Calculated properties

* hydroxylated bixbyite In<sub>2</sub>O<sub>3</sub>(111) surface with 3.4 bridging OH groups per nm², surface In atom (bonded to 5 O, and to N of the adsorbate; 1.2 Å below the adsorbate-free surface's top heavy atom) beside the adsorbed product of the step OH* + aniline → NHPh* + H2O, adsorption density 0.56 nm⁻²: r2SCAN+rVV10 (remark: the product may have lower forms) shortest In–O bond 2.13 angstrom, longest In–O bond 2.36 angstrom, d(In–N_ads) 2.19 angstrom
* pristine surface of amorphous InGaZnO<sub>4</sub>, surface In atom (bonded to 3 O, and to C of the adsorbate; 0.5 Å below the adsorbate-free surface's top heavy atom) beside reacted ZnEt2 (split into C2H5Zn (on O) and C2H5 (on In)), adsorption density 0.86 nm⁻²: r2SCAN+rVV10 (remark: one small patch, and a learned potential made the glass; other products may be lower) shortest In–O bond 2.08 angstrom, longest In–O bond 2.11 angstrom, d(In–C_ads) 2.16 angstrom
* SiO<sub>2</sub>(101) (α-cristobalite, single SiOH: 4.9 nm⁻²), In atom (in C6H19HfInN3O2; bonded to 2 O and N, and to 2 O of the surface) of the adsorbed product of the step In-O-H* + Hf(NMe2)4 → In-O-Hf(NMe2)3* + HNMe2 (earlier: InMe3 binds at O-H and loses Me as CH4, then H2O replaces the grafted group's Me with OH, releasing CH4 (twice)), adsorption density 0.61 nm⁻²: r2SCAN+rVV10 (remark: the product may have lower forms) shortest In–O bond 2.03 angstrom, longest In–O bond 2.13 angstrom, In–N bond length 2.33 angstrom, distance from In to the nearest surface O atom 2.00 angstrom, d<sub>max</sub>(In–O_surf) 2.38 angstrom, height relative to the topmost heavy atom of the surface before adsorption 1.1 angstrom